{"formula": "Al at the Σ7 (321)/[1̄11] symmetric tilt GB in bcc Mo", "case": "one solute atom per 0.93 nm²", "xc": "r2SCAN", "remark": "this method missed its lab check", "segregation energy at the preferred site with respect to the substitutional position in bulk Mo (negative = exothermic) [eV]": -0.41}